Calculated properties

cubic ZnPtRhMn (F-43m)
functional: r²SCAN with spin–orbit coupling
magnetocrystalline anisotropy energy per unit volume: 0.94 MJ/m³
magnetocrystalline anisotropy (MCA): 0.33 meV per magnetic atom

monoclinic IrHg2Na3O6 (C2/m)
functional: DFT-r2SCAN
magnitude of e²qQ/h at the Ir site: 205 MHz
Ir NQR frequency ν_NQR (highest line): 103 MHz